1. WMo3S5Se3 in Pm: r²SCAN+rVV10 average bond length from S to its 3 closest atoms 2.407 Å
2. Sb4SeS5 in Cm: PBE+D3(BJ) average bond length from S to its 3 closest atoms 2.742 Å, average bond length from Se to its 3 closest atoms 2.782 Å
3. Sn8Se3S5 in Cm: rev-vdW-DF2 average bond length from S to its 3 closest atoms 2.687 Å, average bond length from Se to its 3 closest atoms 2.805 Å
4. W3MoSe4S4 in Pm: PBE+D3(BJ) average bond length from S to its 3 closest atoms 2.408 Å
5. Ga4SSe3 in Cm: r²SCAN+D3(BJ) average bond length from S to its 3 closest atoms 2.354 Å
6. TaZrTe2S2 in P2/m: PBE+D3(BJ) average bond length from S to its 3 closest atoms 2.501 Å, average bond length from Te to its 3 closest atoms 2.854 Å
7. Bi4SeS3Cl4 in Pm: PBE+D3(BJ) average bond length from S to its 3 closest atoms 2.693 Å, average bond length from Se to its 3 closest atoms 2.795 Å
8. Sn4TeSSe6 in Cm: PBE+D3(BJ) average bond length from S to its 3 closest atoms 2.643 Å, average bond length from Te to its 3 closest atoms 2.900 Å